Computed values

## NiAl (nickel monoaluminide) (space group Pm-3m), gallium on the aluminum site
RPBE results
remark: not checked against measurements
relative formation energy of Ga (most stable site = 0) under extreme Ni-rich conditions, at which a native defect forms at no energy cost: 0.00 eV
relative formation energy of Ga (most stable site = 0) under extreme Al-rich conditions, at which a native defect forms at no energy cost: 0.00 eV
defect formation energy relative to the lowest-energy Ga site, with chemical potentials halfway between their extremes: 0.00 eV

## AlMe3 adsorbed on bare WC(0001), ending in W, coverage 1.14 per nm², intact
r2SCAN+rVV10 results
remark: this method missed its lab check; counts from the monomer, though the vapour can be largely dimers; at best metastable, as a reacted form is lower in r2SCAN+rVV10
Ead (negative values indicate attraction to the surface): -2.36 eV

## substitutional I impurity at a lattice site 3.7 Å beneath the (100) surface of Rh
RPBE on rescaled rev-vdW-DF2 geometries results
remark: the same calculation in rev-vdW-DF2 missed its lab check on pure metals
substitution energy of I for Rh (I referenced to gas-phase HI minus ½ H2, Rh to solid Rh): 2.75 eV

## clean (0001) surface of ruthenium, band of the antisymmetric C-H stretch of CH3 bonded to N (the lower in wavenumber of 2 such; 4 modes per cell) at the reacting site after the step Hf(NMe2)4 → Hf(NMe2)3* + NMe2*, in-plane cell area of 1.0 nm²
r2SCAN+rVV10 results
remark: such values missed their lab check in r2SCAN+rVV10; the product may have lower forms
harmonic frequency ω of the band's lowest-frequency mode: 2945 cm-1
upper end of the band's harmonic frequency range: 2957 cm-1

## diamond cubic silicon, substitutional platinum impurity next to a substitutional aluminum impurity, charge 0, spin 1/2, about C1 symmetry, nucleus: Al with 3 Si at 2.43 to 2.45 Å and 1 Pt at 2.44 Å, part of the defect, 3.86 Å from the atom with the most spin
HSE06 results
²⁷Al CQ: 10.1 MHz
η: 0.14
∫(ρ↑ − ρ↓) dV over the atom's Voronoi cell: 0.020 electrons
integrated s spin density inside the atomic PAW sphere: -0.002 electrons
l = 1 component of the spin population in the atom's PAW sphere: 0.001 electrons
integrated d spin density inside the atomic PAW sphere: 0.004 electrons

## H⁺ fragment ion production via e⁻ + IrHCl → IrCl + H⁺ + 2e⁻ in the gas phase
B2GP-PLYP-D3(BJ)//ωB97X-D3(BJ) results
remark: not checked against measurements
0 K thermochemical threshold energy: 16.40 eV

## pristine (100) surface of TiN, reaction [C6H5N]H* + WF6 → [C6H5N]WF5* + HF at a full inhibitor layer of aniline (bound by aniline → C6H6N* + ½ H2; 4.5 per nm²), less one molecule per cell,, A = 1.78 nm² per cell
r2SCAN+rVV10 results
H–F distance of the forming or breaking bond in the activated complex: 1.01 Å
W–N distance of the forming or breaking bond in the activated complex: 1.99 Å
N–H distance of the forming or breaking bond in the activated complex: 1.51 Å
W–F distance of the forming or breaking bond in the activated complex: 2.48 Å

## amorphous 3:1:2 indium-gallium-zinc oxide, O atom (bonded to 2 In and 1 Ga; 3.44 Å from the defect) at an O vacancy (charge +2; the missing O was bonded to 1 In and 3 Zn; nearest metals Zn at 2.2 Å, In at 2.3 Å, Zn at 2.5 Å, Zn at 2.5 Å and Zn at 3.4 Å)
HSE06 on r2SCAN geometries results
remark: such values missed their lab check; a learned potential made the glass
¹⁷O C_Q: 6.12 MHz